cubic Rb2KAlF6 (space group Fm-3m)
functional: HSE06
calculated lowest direct bandgap: 8.92 eV